Simulation summary

orthorhombic Sr2TiPbO6 in Amm2 / MS2 / energy of formation: -2.54 eV/atom